Computed values

With r2SCAN, we obtain for Au₈Cu in I4/mmm a bulk modulus B of 155 GPa.

With r2SCAN, we obtain for Y4Ti3O12 in P-1 a bulk modulus B of 140 GPa.

Calculations on Zn₄Ag₃Co in P4/mmm with r2SCAN yield a bulk modulus B of 111 GPa.

With r2SCAN+U, we obtain for IrMnO₄ in I4₁md a bulk modulus B of 184 GPa.

With r2SCAN+U, we obtain for WLuSr₂O₆ in C2/m a bulk modulus B of 155 GPa.

Calculations on BiAgY₂O₆ in R3 with r2SCAN yield a bulk modulus B of 100 GPa.

With r2SCAN, we obtain for Sc3FeRh4 in P4/mmm a bulk modulus B of 159 GPa.

Calculations on Ca2Ir2GaAl3 in Cm with r2SCAN yield a bulk modulus B of 63 GPa.

Calculations on C4H14Cl2N2S2Te in P-1 with r2SCAN+rVV10 yield a bulk modulus B of 12 GPa.

With r2SCAN, we obtain for ScNaS₂ in R3̄m a bulk modulus B of 57 GPa.

Calculations on Rh₆Hf₂C in Fm3̄m with r2SCAN yield a bulk modulus B of 249 GPa.

Calculations on dreyerite (VBiO₄) with r2SCAN yield a bulk modulus B of 125 GPa. Experiment gives VBiO4 (C2/c) a bulk modulus of 150 GPa.

Calculations on AlNb₄C₃ MAX phase with r2SCAN yield a bulk modulus B of 227 GPa.

With r2SCAN, we obtain for Sn₂La₅O₁₂ in C2/m a bulk modulus B of 133 GPa.

With r2SCAN, we obtain for Sc3Fe7Cu2 in R-3m a bulk modulus B of 117 GPa.

With r2SCAN, we obtain for CrCuSrS₃ in Cmcm a bulk modulus B of 72 GPa.